Q: What does a mean-field microkinetic model on r2SCAN+rVV10//rev-vdW-DF2 (worse than guessing on published processes) give for thermal ALD cycle Ir(CH2CHCH2)3/purge/O2/purge/CH3OH/purge for Ir growth on Ir(111) (doses: 10 Pa for 2 s then 100 Pa for 10 s then 100 Pa for 10 s, with 5 s purges) (remark: this model missed its lab check; the precursor already loosens a ligand as it lands; the model has no sink for the precursor's carbon, so any that stays limits growth; self-limited growth)?
A: The net Ir deposition per ALD cycle at 300 °C is 1.9 atoms/nm².